First-principles data

At the MACE-MPA-0 (machine-learned potential) level, molybdenum mononitride (P6₃/mmc) (+1.6% uniaxial strain along [0001], other dimensions held) shows a strain energy of 6.638 meV per atom and a uniaxial normal stress (compression negative) of 13.11 GPa.

According to rev-vdW-DF2, CrSSe (P3m1) (-4.5% biaxial strain in the (0001) plane, other dimensions held) has a total magnetic moment per atom of 0.7 μB/atom.

At the DFT-PBE level, BaPbO3 (Imma) (-1.5% uniaxial strain along [100], other dimensions held) (remark: doubtful: the gap is so narrow that the bands may be inverted) shows a reciprocal of the direction-averaged inverse hole effective mass of 1.230 m_0.

At the DFT-PBEsol level, TaNbN (P4/nmm) shows a density of states N(E) averaged over approximately E_F ± 0.2 eV of 0.541 states/eV per atom, a Voigt–Reuss–Hill shear modulus of 122.8 GPa, an E_VRH of 320.7 GPa, an elastic modulus C11 of 465.6 GPa, an elastic modulus C12 of 183.7 GPa and an elastic modulus C13 of 188.1 GPa.

According to PET-MAD-S 1.6 (machine-learned potential), ZrTiSiGe (Pm) has a Voigt–Reuss–Hill shear modulus of 80.74 GPa and an E_VRH of 199.5 GPa.

According to LAK, titania(B) (C2/m) (remark: doubtful: it includes the strain energy of another functional's geometry) has a formation energy of -3.4 eV atom⁻¹. Experimentally, TiO2 (phase not stated) has a formation enthalpy of -944.7 kJ/mol (298 K).

According to rev-vdW-DF2, HfSSe (C2/m) (at 3 GPa) has a mean atomic volume of 22 Å³/atom.

According to DFT-PBE, Fe₂AlB₂ MAB phase (+0.5% biaxial strain in the (100) plane) has a maximum first-shell bond length around aluminum of 2.285 Å and an out-of-plane strain normal to (100) of -0.306 %.